DFT results

We ran MACE-MPA-0 (machine-learned potential) on Bi2 In4 P1 Sb1 in I-4, #82 (+1% biaxial strain in the (001) plane) (remark: without LO-TO splitting) and found that its ω_max(Γ) is 266 cm-1.
We ran hybrid DFT (HSE06) on Au1 F1 Rb2 in Cmcm, #63 (remark: without LO-TO splitting) and found that its ω_max(Γ) is 231 cm-1.
We ran DFT (r2SCAN) on C6 Mo3 Si2 Ti1 in P3m1, #156 (remark: without LO-TO splitting) and found that its ω_max(Γ) is 766 cm-1.
When Bi2Pd in I4/mmm is calculated with DFT (PBEsol) (remark: without LO-TO splitting), the ω_max(Γ) is 104 cm-1.
When C54 TiGe2 in Fddd, #70 (+2% biaxial strain in the (100) plane) is calculated with DFT-LDA (remark: without LO-TO splitting), the ω_max(Γ) is 294 cm-1.
We ran DFT (r2SCAN) on H5 K2 Sc1 in P4/mmm, #123 (remark: without LO-TO splitting) and found that its ω_max(Γ) is 1613 cm-1.
When Ag4 As2 Ba1 in R-3m, #166 is calculated with hybrid DFT (HSE06) (remark: without LO-TO splitting), the ω_max(Γ) is 159 cm-1.
When RhB in P63/mmc is calculated with PET-OMAD-S (machine-learned potential) (remark: without LO-TO splitting), the ω_max(Γ) is 572 cm-1.
We ran DFT-LDA on Ag1 Al1 Hf1 Pd1 in F-43m, #216 (at 5 GPa) (remark: without LO-TO splitting) and found that its ω_max(Γ) is 246 cm-1.
We ran PET-OMat-S (machine-learned potential) on CdZn3Se3Te in Pmm2 (+2.4% uniaxial strain along [010], other dimensions held) (remark: without LO-TO splitting) and found that its ω_max(Γ) is 204 cm-1.
When Cu2 F6 Te1 in R-3, #148 is calculated with rVV10 (remark: without LO-TO splitting), the ω_max(Γ) is 393 cm-1.
When Al1 In3 N2 P2 in Pmm2, #25 is calculated with DFT (r2SCAN) (remark: without LO-TO splitting), the ω_max(Γ) is 511 cm-1.